Simulation summary

DFT (LDA) gives Au3TaS4 in P-43m, #215 a direction-averaged hole mass m_h (harmonic mean) of 0.467 mₑ, a shear modulus (VRH average) of 21.42 GPa, a Young's modulus (Voigt–Reuss–Hill average) of 55.50 GPa, a second-order elastic constant C11 of 92.17 GPa and a second-order elastic constant C12 of 21.70 GPa.